DFT results

Crystal  Space group  Case  Functional  Remark  Result
LuPtIn  P-62m  -  PBEsol + SOC  -  plasma frequency 3.6 eV; RMS Fermi speed 0.38 ×10⁶ m/s; Fermi-level density of states g(EF) summed over spin 0.68 per eV per atom; EPC constant λ 0.47; transport electron-phonon coupling constant 0.50; energy below which phonons contribute 50% of the transport coupling constant λtr 11 meV
tetragonal arsenic anhydride  -  -  r²SCAN  -  minimum As–O interatomic distance 1.68 Å
YMg2ZrAu4  P4/mmm  -  PBEsol + SOC  -  electron-phonon resistivity at 300 K 38 μΩ·cm
In2Ba3O6  I4/mmm, No. 139  -  r²SCAN  -  mean vibrational wavenumber of the Ba sublattice 100 1/cm; mean vibrational wavenumber of the In sublattice 179 1/cm; mean vibrational wavenumber of the O sublattice 322 1/cm
Mn2Ge  P63/mmc, No. 194  -  r²SCAN  -  phonon contribution to the Helmholtz free energy (T = 50 K) 30 meV per atom; phonon contribution to the Helmholtz free energy (T = 100 K) 27 meV per atom; phonon contribution to the Helmholtz free energy (T = 200 K) 8 meV per atom; phonon contribution to the Helmholtz free energy (T = 298 K) -21 meV per atom; phonon contribution to the Helmholtz free energy (T = 600 K) -155 meV per atom; phonon contribution to the Helmholtz free energy (T = 1000 K) -391 meV per atom
Sr3LaMn2Ti2O12  R-3m  -  HSE06  -  high-frequency relative permittivity 7.16; index of refraction 2.68; linear birefringence 0.038; electronic zero-frequency reflectivity R(0) 0.208; high-frequency polarizability α∞ 37.7 Å³ per formula unit
Ca4NF5  Immm  -  r²SCAN  -  phonon contribution to the Helmholtz free energy (T = 50 K) 48 meV per atom; phonon contribution to the Helmholtz free energy (T = 100 K) 46 meV per atom; phonon contribution to the Helmholtz free energy (T = 200 K) 36 meV per atom; phonon contribution to the Helmholtz free energy (T = 298 K) 16 meV per atom; phonon contribution to the Helmholtz free energy (T = 600 K) -85 meV per atom; phonon contribution to the Helmholtz free energy (T = 1000 K) -277 meV per atom
Ho2CoIn8  P4/mmm  -  r²SCAN  -  one-dimensional r.m.s. amplitude of vibration of holmium atoms at 0 K 0.034 Å; one-dimensional r.m.s. amplitude of vibration of cobalt atoms at 0 K 0.044 Å; one-dimensional r.m.s. amplitude of vibration of indium atoms at 0 K 0.040 Å
NbOI2  C2  -  r2SCAN+rVV10 and r2SCAN  -  second-order elastic constant C11 28.7 GPa; second-order elastic constant C12 7.2 GPa; second-order elastic constant C13 17.9 GPa; second-order elastic constant C22 130 GPa; second-order elastic constant C23 9.8 GPa; second-order elastic constant C33 94.1 GPa
CaC2O4·3H2O  P-1, No. 2  -  r2SCAN and r2SCAN+rVV10  -  high-frequency relative permittivity 2.35; ε_ion 2.64; index of refraction 1.53; linear birefringence 0.078; electronic zero-frequency reflectivity R(0) 0.044; high-frequency polarizability α∞ 11.4 Å³ per formula unit
La4Ca3O9  R3, No. 146  -  r²SCAN  has imaginary modes; without LO-TO splitting  highest phonon wavenumber at q = 0 (without LO–TO splitting) 603 1/cm
tetragonal silver indium disulfide  -  -  r²SCAN  signs depend on the cell's orientation  ionic Pockels coefficient r41 -2.25 pm/V; ionic Pockels coefficient r63 -2.24 pm/V
Os2GdCP  Cmcm, No. 63  -  r²SCAN  -  avg. on-site spring constant k of Gd 139 N/m; avg. on-site spring constant k of Os 290 N/m; avg. on-site spring constant k of C 306 N/m; avg. on-site spring constant k of P 193 N/m
Ag2BaGeS4  I-42m, No. 121  -  r²SCAN  has imaginary modes; without LO-TO splitting  highest phonon wavenumber at q = 0 (without LO–TO splitting) 389 1/cm
LiPdGaF6  P-31c  at 300 K  r²SCAN  -  κL ∥ a (within one 100 nm grain) 4.0 W/(m·K); intragranular κ_lat along the b axis (grain size 100 nm) 4.0 W/(m·K); c-axis lattice thermal conductivity of a single 100 nm grain 4.2 W/(m·K)
GaZnAgSe3  Cm, No. 8  -  r2SCAN+rVV10  -  mean vibrational wavenumber of the Ag sublattice 78 1/cm; mean vibrational wavenumber of the Zn sublattice 145 1/cm; mean vibrational wavenumber of the Ga sublattice 173 1/cm; mean vibrational wavenumber of the Se sublattice 158 1/cm